Calculated properties

When Ag4Zn4In3Ga (P3m1, trigonal) is calculated with PBEsol, the bulk modulus B0 is 77 GPa. When TiSi (Cmcm, orthorhombic) is calculated with HSE12s, the calculated VBM–CBM gap is 0.0 eV. In the lab, TiSi (Pnma) shows a band gap of 0 eV (metallic, no gap).